DFT results

bare RuAl(110), surface Al atom (bonded to 6 Ru and 3 Al, and to Cl of the adsorbate; level with the adsorbate-free surface's top heavy atom) beside reacted WOCl4 (split into Cl3OW (on Al and Ru) and Cl (on Al and Ru)), coverage 1.00 per nm² by RPBE ΔSCF on r²SCAN+rVV10 geometries (remark: its lab check passed, but had no case like this; its calibration, in a metal, may not carry over; other products may be lower) -> BE(Al 2p3/2) relative to the Fermi edge with single-line experimental calibration 72.26 eV
gaseous Ru(acac)2(CO)2, name: bis(acetylacetonato)dicarbonylruthenium by r²SCAN-D4//ωB97X-D3(BJ) (remark: not checked against measurements) -> vertical IE 7.42 eV, adiabatic ionization energy 7.25 eV, adiabatic electron affinity 0.82 eV, VDE (anion) 2.31 eV
NH2-terminated α-cristobalite SiO2(101) (4.9 NH2/nm²), band of the symmetric N-H stretch of NH2 bonded to Si (4 modes per cell) at the reacting site after the step N-H* + HfCl4 → N-HfCl3* + HCl, computational cell 1.6 nm² in area by PBEsol (remark: not checked against measurements; one of several forms of this termination; the product may have lower forms; rough, from few k-points) -> per-cell infrared absorption intensity summed over x and y in the surface plane 530 km/mol
fcc Ir(111)–fcc Ir(111) contact with a bcc Mo(110) interlayer 4 monolayers thick, bottom/middle/top, surface cell ratio 15:14:15, ε_max = 1.4%, in-plane rotation of close-packed rows between adjacent crystals 11° (lower interface), 11° (upper interface), leads co-oriented by PBEsol + Landauer transport (remark: the same calculation in r2SCAN missed its lab check on sharp joins of pure metals; an idealized interface) -> specific resistance 1.57 fΩ m², R̄ 75.0 %, specific Landauer conductance (per unit area) 0.4774 ×10¹⁵ S/m²
the reaction C2H6* → C2H5* + H* on Ni-terminated δ-Ni2Si(100) (axes b < a < c) by r²SCAN+rVV10//rev-vdW-DF2 (remark: not checked against measurements) -> reaction energy E_rxn, non-interacting separate adsorbates 0.23 eV
rutile TiO2 with 2 Al for Ti and 1 O vacancy in 8 formula units, lowest arrangement found, (110) film clamped to the lattice of IrO2, space group Cm by DD-PBE0 on r²SCAN+rVV10 geometries (remark: not checked against measurements) -> theoretical energy band gap 3.85 eV
NH3-covered N-terminated ε-TaN(10-11) surface, slab area 1.12 × 10⁻¹⁴ cm² per cell by rev-vdW-DF2 (remark: not checked against measurements) -> E_ads per adsorbate at 0.9 nm⁻² (average, negative = bound) -1.69 eV, E_ads per adsorbate at 3.6 nm⁻² (average, negative = bound) -1.52 eV, E_ads per adsorbate at 4.5 nm⁻² (average, negative = bound) -1.27 eV, E_ads per adsorbate at 5.4 nm⁻² (average, negative = bound) -1.09 eV
GaN, substitutional Co on the Ga site, charge 0, spin 2, about Cs symmetry, nucleus: Co with 4 N at 1.94 to 1.96 Å, part of the defect and with the most spin by HSE06 -> net spin within the atom's Voronoi cell 3.041 electrons, s-orbital spin population in the atom's PAW sphere 0.002 electrons, integrated p spin density inside the atomic PAW sphere 0.102 electrons, d-orbital spin population in the atom's PAW sphere 2.880 electrons
BOC(CH3)(CHC(CH3)(O))(a) fragmentation to acac(a) + B(a) on (110)-oriented molybdenum, acac: acetylacetonate by r²SCAN+rVV10//rev-vdW-DF2 (remark: not checked against measurements) -> reaction energy E_rxn, non-interacting separate adsorbates -0.43 eV
the reaction Al(N(CH3)2)Cl2* → AlCl2* + N(CH3)2* on Al-terminated θ-CuAl2(001) by harmonic transition-state theory on RPBE//rev-vdW-DF2 -> 200 °C forward rate constant, log10(k/s⁻¹) 4.3, 300 °C forward rate constant, log10(k/s⁻¹) 6.0, 400 °C forward rate constant, log10(k/s⁻¹) 7.1, lg(k_rev/s⁻¹) at 300 °C, site-normalised, unit coverages 8.2, log10 of the reactive sticking coefficient at 300 °C -2.5
Cu(111) (clean surface), C atom (in C3H11AlN; bonded to 3 H and N; one of 3 alike) of reacted AlH3(NMe3) (split into C3H11AlN (on Cu) and H (on Cu)), adsorption density 1.14 nm⁻² by r²SCAN on r²SCAN+rVV10 geometries (remark: other products may be lower; the hole is probably overscreened in this small cell) -> net Bader charge of the core-ionized carbon atom, core-hole charge included -0.82 e, change in adsorbate Bader electron population from the ground state to the core-hole state (overestimates electron transfer) 0.60
the aqueous cleavage of the Ge-H bond of Ge(OH)3-H by HF, 3 further explicit waters, etchant at 1 mol/L, associative path by DLPNO-CCSD(T)/CBS//B3LYP-D4 plus ωB97M-V/SMD solvation (remark: this method missed its lab check) -> complexation free energy at 25 °C (reactant complex minus separated reactants) 25.5 kJ/mol, Gibbs activation energy ΔG‡ of TS1 measured from the separate reactants (2 H transfers with formation of the Ge-F bond, 25 °C) 58.9 kJ/mol, ΔG(INT) vs. separated reactants (adduct, 25 °C) 60.3 kJ/mol, G(TS2) − G(separated reactants) for the Ge–H bond-breaking and H-transfer step at 25 °C 135.7 kJ/mol, G(product complex) − G(separated reactants) at 25 °C 6.8 kJ/mol
bixbyite In2O3 in #206, substitutional Br on the O site by HSE06 + a hydrogenic model with r²SCAN's band mass (remark: the host's gap may be too narrow; this method missed its lab check) -> (+/0) donor level above the valence band 2.58 eV, (+/0) donor level below the conduction band 0.03 eV
the reaction SiCl3I* → SiCl2I* + Cl* on Co/Si-terminated CoSi(100) by r²SCAN+rVV10//rev-vdW-DF2 (remark: not checked against measurements; the slab's lower magnetic state isn't used) -> reaction energy E_rxn, non-interacting separate adsorbates -1.42 eV
reaction 3 Ir(acac)3(g) + 5 SiH3N(CH3)2(g) → Ir3Si5(s) + 9 CH3CHCH2(g) + 9 CH2CO(g) + 1/4 C2H4(g) + 9/2 CO2(g) + 5 HCN(g) + 15 H2(g), acac: acetylacetonate by ωB97M(2) with measured sublimation enthalpies and rev-vdW-DF2's formation energy of the solid (remark: the same calculation in ωB97M-V missed its lab check) -> ΔH_rxn(298 K) 18.10 eV
Ir(111) (clean surface), C atom (in CO; bonded to O, and to Ir of the surface) of reacted COS (split into CO (on Ir) and S (on Ir)), adsorption density 0.98 nm⁻² by r²SCAN on r²SCAN+rVV10 geometries (remark: other products may be lower) -> ground-state Bader charge of C 1.02 e, net Bader charge of the core-ionized carbon atom, core-hole charge included 0.30 e, change in adsorbate Bader electron population from the ground state to the core-hole state (overestimates electron transfer) 1.10
the reaction SiN* → N* + Si* on Al/Ir-terminated IrAl(110) by RPBE//rev-vdW-DF2 (remark: not checked against measurements) -> reaction energy E_rxn, non-interacting separate adsorbates 0.28 eV
amorphous In-Ga-Zn oxide (In:Ga:Zn = 1:3:2), Zn atom (neighbours O at 1.96, 1.98 and 2.06 Å; H at 1.67 Å; nearest metal In at 2.92 Å; 1.67 Å from the defect) at interstitial H (charge -1; as H on metal; nearest metals Zn at 1.7 Å, In at 1.8 Å, Ga at 2.8 Å, In at 3.2 Å and Zn at 3.2 Å) by r2SCAN (remark: such values missed their lab check; a learned potential made the glass; the structure isn't a minimum in HSE06; usually not the lowest form at this charge) -> nuclear quadrupole coupling constant C_Q of ⁶⁷Zn 19.6 MHz, asymmetry ηQ of the quadrupole coupling tensor 0.31
one Co atom on free-standing monolayer h-BN with a six-atom hole (one ring), where it lands, in a periodic sheet of 66 atoms by HSE06+rVV10 on r²SCAN+rVV10 geometries -> ε_HOMO relative to E_vac on the atom's side -5.56 eV, E_LUMO vs. vacuum level on the side with the atom -3.64 eV
monoclinic HfO2, pair made of substitutional N on the O site and substitutional S on the O site, q = -1, 3-fold and 4-fold coordinated O sites, host O–Hf bond lengths 2.04–2.14 Å and 2.14–2.25 Å, respectively by r2SCAN -> net atomic charge from Bader analysis for one Hf atom 1.4 Å from the center of the defect 2.50 e, net atomic charge from Bader analysis for one O atom 2.3 Å from the center of the defect -1.35 e, net atomic charge from Bader analysis for one Hf atom 2.8 Å from the center of the defect 2.58 e, net atomic charge from Bader analysis for one Hf atom 3.0 Å from the center of the defect 2.60 e, net atomic charge from Bader analysis for one O atom 3.1 Å from the center of the defect -1.29 e, net atomic charge from Bader analysis for one Hf atom 3.1 Å from the center of the defect 2.60 e
gas-phase dissociative ionization e⁻ + MoCl5(SMe) → MoCl4(SMe)⁺ (rearranged) + Cl + 2 e⁻ by r²SCAN-D4//ωB97X-D3(BJ) (remark: not checked against measurements) -> 0 K thermochemical threshold energy 10.04 eV
neutral aqueous hydrolysis of SiF3–OSi(OH)2F (a cluster mimicking SiO2) at the Si–O bond, 3 additional explicit water molecules, pure water, associative mechanism by ωB97M-V/C-PCM//B3LYP-D4 (remark: this method missed its lab check) -> Gibbs free energy of the fourth transition state (Si-O bond cleavage) relative to the separated reactants at 25 °C 25.4 kJ/mol, G(product complex) − G(separated reactants) at 25 °C 26.5 kJ/mol
gas-phase dissociative electron attachment e⁻ + Si(OMe)3(O2CH) → Si(OMe)2(O2CH)⁻ (rearranged) + OCH3 by PBE0-D3(BJ)//ωB97X-D3(BJ) (remark: not checked against measurements) -> 0 K thermochemical threshold energy 3.05 eV
4H-SiC, substitutional Ni on the Si site, 4H polytype, charge -1, spin 3/2, on the hexagonal site of Si, about C3v symmetry, nucleus: C with 4 Si at 1.88 to 1.90 Å, 4.77 Å from the atom with the most spin, mean of 3 alike by PBEsol on HSE06 geometries -> isotropic ¹³C hyperfine coupling constant 2.80 MHz, anisotropic ¹³C HFC A_aniso (A∥ = A_iso + 2A_aniso) 0.63 MHz, net spin within the atom's Voronoi cell 0.016 electrons
Ge + Os system (two neutral atoms in free space), lowest electronic state found, head-on collision, vs. center-of-mass energy by scalar-relativistic CCSD(T) (remark: not checked against measurements; lacks spin-orbit coupling, which matters here; less sure, as one determinant describes the pair poorly) -> minimum internuclear distance at a collision energy of 30 eV 1.381 Å
bare AlN(10-10), C atom (in C2H6N; bonded to 3 H and N; one of 2 alike) of reacted SiMe2(NMe2)2 (split into C4H12NSi (on Al and N) and C2H6N (on Al)), coverage 1.08 per nm² by r²SCAN on r²SCAN+rVV10 geometries (remark: other products may be lower) -> ground-state Bader charge of C 0.38 e, net Bader charge of the core-ionized carbon atom, core-hole charge included -0.77 e, change in adsorbate Bader electron population from the ground state to the core-hole state (overestimates electron transfer) 0.15, difference between the highest and lowest initial-state C 1s shifts of like atoms 0.16 eV
fluorine-on-oxygen substitutional defect in amorphous indium-gallium-zinc oxide (In:Ga:Zn molar ratio of 2:1:1), O site, d(Ga–O) = 1.83, 1.84 Å and d(Zn–O) = 2.03 Å in the defect-free cell by HSE06 (remark: a learned potential made the glass; not checked against measurements; one site in one model) -> incorporation energy of ½F2 into the O vacancy (initial charge 0, final charge +1, Fermi energy at the CBM, negative if exothermic) -4.60 eV, incorporation energy of ½F2 into the O vacancy (initial charge +2, final charge +1, Fermi energy at the CBM, negative if exothermic) -3.81 eV
the aqueous oxidation of the Ge-H bond of GeH(GeH3)(OH)-H (a cluster model of germanium) by HO2⁻, 3 further explicit waters, etchant at 1 mol/L, multistep oxidation by r²SCAN-D4/SMD//B3LYP-D4 (remark: this method missed its lab check) -> complexation free energy at 25 °C (reactant complex minus separated reactants) 9.1 kJ/mol, ΔG(INT) vs. separated reactants (adduct, 25 °C) 11.9 kJ/mol, G_rel of TS2 (H–O formation, Ge–H and O–O scission, 25 °C, zero at isolated reactants) 67.9 kJ/mol, G(product complex) − G(separated reactants) at 25 °C -361.8 kJ/mol
zinc-blende GeSi, F in an interstitial position, ordered cell, defect charge -1, defect density 1e20 cm⁻³, scattering by free carriers not included by r²SCAN + T-matrix and Boltzmann transport (remark: this method missed its lab check on dopants that give free carriers; the real, disordered material conducts heat much less well) -> phonon heat conductivity at a temperature of 200 K 125 W/(m·K), phonon heat conductivity at a temperature of 400 K 68.2 W/(m·K), phonon heat conductivity at a temperature of 600 K 47.6 W/(m·K)
amorphous In-Ga-Zn oxide (In:Ga:Zn = 5:1:6), O atom (bonded to 2 In and 2 Zn; 3.71 Å from the defect) at interstitial H (charge -1; as a hydroxyl; nearest metals In at 2.2 Å, Zn at 2.4 Å, Zn at 2.5 Å, In at 2.5 Å and In at 2.9 Å) by r2SCAN (remark: not checked against measurements; a learned potential made the glass; metals trap two of the electrons, and in HSE06 such forms are almost never as stable as charge +1; includes a lasting rearrangement of the glass; without the cell's charged background, about 0.2 eV higher per unit of positive charge; with the core hole its sign may differ) -> ΔEB(O 1s, initial state) with respect to the pristine-film O average 0.14 eV, O 1s binding energy shift in the initial-state approximation, relative to the same atom without the defect 0.12 eV
gas-phase dissociation AlH2(nBu) → AlH2 + nBu by ωB97M-V//ωB97X-D3(BJ) (remark: not checked against measurements) -> energy required to break the bond at T = 0 K 3.42 eV
gaseous ZrCl(NMe2), name: chloro(dimethylamido)zirconium by ωB97X-D3(BJ) (remark: a ground state's spin is unsure) -> distance between the zirconium and chlorine atoms 2.374 Å, distance between the zirconium and nitrogen atoms 2.008 Å, angle Cl-Zr-N 131 deg